Simulation summary

At the transition-state theory on optB88-vdW//r2SCAN+rVV10 (no better than guessing on published processes) level, the initial uptake of Mo(CO)6 after the inhibitor benzotriazole (100 Pa; a layer with a one-molecule gap in each cell wherever it stays) on bare W(110) versus amorphous Si3N4 with 4.3 NH2 and 4.3 NH per nm² (precursor at 10 Pa) (remark: r2SCAN+rVV10 missed its lab check on sticking probabilities; first steps on ideal surfaces, not a film's selectivity; one patch of a glass that a learned potential made; the slab has a lower form; this approach missed its lab check on selectivity; uptake on Si3N4 may be too high; uptake on W(110) may be too high) shows a log10 of the uptake rate ratio of W(110) to Si3N4 at 150 °C of 9.9, a log10 of the uptake rate ratio of W(110) to Si3N4 at 250 °C of 8.8 and a log10 of the uptake rate ratio of W(110) to Si3N4 at 350 °C of 7.9.